Task: estimate the DFT (r2SCAN) result for a Ga atom (bonded to 5 O; 2.91 Å from the defect) at an O vacancy holding two H (charge +2; as one H on metal and a hydroxyl; the missing O was bonded to 1 In, 1 Ga and 1 Zn; nearest metals Ga at 2.1 Å, Zn at 2.2 Å, In at 2.7 Å, Ga at 2.8 Å and Zn at 3.1 Å) in In-Ga-Zn oxide (amorphous, 1:4:1 metal atomic ratio) (remark: such values missed their lab check; a learned potential made the glass).
Answer: quadrupole coupling C_Q of ⁷¹Ga -14.9 MHz and field-gradient asymmetry η 0.29

Q: What does DFT (r2SCAN) give for a Ga atom (bonded to 4 O; 3.25 Å from the defect) at interstitial H (charge -1; as a hydroxyl; nearest metals Ga at 2.5 Å, Ga at 2.5 Å, Ga at 2.5 Å, Zn at 2.6 Å and Ga at 3.2 Å) in amorphous Ga-Zn oxide (Ga:Zn = 5:1) (remark: such values missed their lab check; a learned potential made the glass; metals trap two of the electrons)?
A: The quadrupole coupling C_Q of ⁷¹Ga is -18.9 MHz and the field-gradient asymmetry η is 0.47.

Task: estimate the LAK on r2SCAN geometries result for a Ga atom (bonded to 4 O at 1.82 to 1.92 Å) in a-GaZnO (Ga:Zn = 1:1) (no defects, quench #5) (remark: such values missed their lab check; a learned potential made the glass).
Answer: quadrupole coupling C_Q of ⁷¹Ga 12.7 MHz

Task: estimate the LAK on r2SCAN geometries result for a Ga atom (bonded to 4 O; 2.52 Å from the defect) at an O vacancy holding one H (charge +1; as H on metal; the missing O was bonded to 2 Ga and 1 Zn; nearest metals Ga at 1.9 Å, Zn at 2.0 Å, Ga at 2.5 Å, Ga at 2.5 Å and Zn at 3.5 Å) in a-GaZnO (Ga:Zn = 2:1) (remark: such values missed their lab check; a learned potential made the glass; includes a lasting rearrangement of the glass).
Answer: quadrupole coupling C_Q of ⁷¹Ga 13.3 MHz

Task: estimate the DFT (r2SCAN) result for a Ga atom (with a share of the trapped electrons; neighbours O at 1.89, 1.89 and 1.92 Å; nearest metal Ga at 2.45 Å; 2.78 Å from the defect) at interstitial H (charge -1; as a hydroxyl; nearest metals Ga at 2.3 Å, Ga at 2.8 Å, Ga at 2.8 Å, Ga at 2.8 Å and Ga at 3.2 Å) in a-InGaO (In:Ga = 1:5) (remark: such values missed their lab check; a learned potential made the glass; the structure isn't a minimum in HSE06; metals trap two of the electrons, and in HSE06 such forms are almost never as stable as charge +1).
Answer: quadrupole coupling C_Q of ⁷¹Ga -24.4 MHz and field-gradient asymmetry η 0.27

Task: estimate the HSE06 on r2SCAN geometries result for a Ga atom (bonded to 5 O; 3.47 Å from the defect) at an O vacancy (charge 0; the missing O was bonded to 3 In and 1 Ga; nearest metals Ga at 1.5 Å, In at 2.0 Å, In at 2.4 Å, In at 2.5 Å and Ga at 3.5 Å) in a-InGaO (In:Ga = 1:1) (remark: such values missed their lab check; a learned potential made the glass).
Answer: quadrupole coupling C_Q of ⁷¹Ga -11.8 MHz

Q: What does HSE06 on r2SCAN geometries give for a Ga atom (bonded to 5 O; 3.30 Å from the defect) at an O vacancy (charge +2; the missing O was bonded to 2 In and 1 Ga; nearest metals Ga at 2.0 Å, In at 2.1 Å, In at 2.5 Å, In at 3.0 Å and In at 3.2 Å) in a-InGaO (In:Ga = 1:2) (remark: such values missed their lab check; a learned potential made the glass)?
A: The quadrupole coupling C_Q of ⁷¹Ga is 16.4 MHz.

Task: estimate the LAK on r2SCAN geometries result for a Ga atom (bonded to 5 O at 1.84 to 2.02 Å) in In-Ga-Zn oxide (amorphous, 3:1:1 metal atomic ratio) (no defects, quench #8) (remark: such values missed their lab check; a learned potential made the glass).
Answer: quadrupole coupling C_Q of ⁷¹Ga 12.8 MHz

Task: estimate the LAK on r2SCAN geometries result for a Ga atom (bonded to 4 O; 3.76 Å from the defect) at interstitial H (charge -1; as H on metal; nearest metals In at 1.7 Å, Zn at 2.7 Å, Zn at 2.9 Å, Ga at 3.3 Å and Ga at 3.8 Å) in In-Ga-Zn oxide (amorphous, 2:3:1 metal atomic ratio) (remark: such values missed their lab check; a learned potential made the glass; usually not the lowest form at this charge; includes a lasting rearrangement of the glass).
Answer: quadrupole coupling C_Q of ⁷¹Ga 21.0 MHz

Q: What does HSE06 on r2SCAN geometries give for a Ga atom (bonded to 5 O; 3.73 Å from the defect) at an O vacancy (charge +2; the missing O was bonded to 3 Ga; nearest metals Ga at 2.4 Å, Ga at 2.5 Å, Ga at 2.7 Å, Ga at 3.1 Å and Ga at 3.7 Å) in Ga2O3 in the amorphous state (remark: such values missed their lab check; a learned potential made the glass; includes a lasting rearrangement of the glass)?
A: The quadrupole coupling C_Q of ⁷¹Ga is -14.9 MHz.

Task: estimate the r2SCAN with semicore states result for a Ga atom (bonded to 5 O at 1.84 to 2.08 Å) in In-Ga-Zn oxide (amorphous, 1:3:2 metal atomic ratio) (no defects, quench #6) (remark: such values missed their lab check; a learned potential made the glass).
Answer: quadrupole coupling C_Q of ⁷¹Ga -21.5 MHz

Q: What does DFT (r2SCAN) give for a Ga atom (bonded to 4 O; 3.31 Å from the defect) at an O vacancy holding one H (charge +1; as H on metal; the missing O was bonded to 2 In, 1 Ga and 1 Zn; nearest metals Ga at 1.9 Å, Zn at 2.1 Å, In at 2.3 Å, In at 2.7 Å and In at 3.2 Å) in In-Ga-Zn oxide (amorphous, 3:2:1 metal atomic ratio) (remark: such values missed their lab check; a learned potential made the glass; the sign means little, as η is near 1)?
A: The quadrupole coupling C_Q of ⁷¹Ga is 18.8 MHz and the field-gradient asymmetry η is 0.95.